We ran r²SCAN on Zr2Ti3Al (P-62c, No. 190) and found that its average Bader volume per Zr atom is 19.7 Å3, its average Bader volume per Ti atom is 17.5 Å3 and its average Bader volume per Al atom is 22.3 Å3.
When orthorhombic perovskite BaPbO3 is calculated with r²SCAN, the average Bader volume per Ba atom is 23.2 Å3, the average Bader volume per Pb atom is 13.4 Å3 and the average Bader volume per O atom is 14.1 Å3.
We ran r2SCAN+rVV10 on Sn2TeAt2 (R-3m, No. 166) and found that its average Bader volume per Sn atom is 26.2 Å3, its average Bader volume per Te atom is 38.7 Å3 and its average Bader volume per At atom is 50.0 Å3.
We ran r²SCAN on Y3PtSi3 (Imm2) and found that its average Bader volume per Y atom is 16.3 Å3, its average Bader volume per Pt atom is 27.6 Å3 and its average Bader volume per Si atom is 24.1 Å3.
We ran r2SCAN+rVV10 on Fr3H2Br (P-3m1, No. 164) and found that its average Bader volume per Fr atom is 46.8 Å3, its average Bader volume per H atom is 20.4 Å3 and its average Bader volume per Br atom is 46.2 Å3.
We ran r²SCAN on Li3Sr2NbN4 (Pnnm, No. 58) and found that its average Bader volume per Li atom is 3.2 Å3, its average Bader volume per Sr atom is 17.6 Å3, its average Bader volume per Nb atom is 12.2 Å3 and its average Bader volume per N atom is 19.7 Å3.
When SrCuZn2F8 (Cmmm, No. 65) is calculated with r2SCAN+U, the average Bader volume per Sr atom is 16.5 Å3, the average Bader volume per Cu atom is 9.0 Å3, the average Bader volume per Zn atom is 9.2 Å3 and the average Bader volume per F atom is 14.5 Å3.
When K2RuCl6 (C2/m) is calculated with r2SCAN+rVV10, the average Bader volume per K atom is 20.9 Å3, the average Bader volume per Ru atom is 12.4 Å3 and the average Bader volume per Cl atom is 28.4 Å3.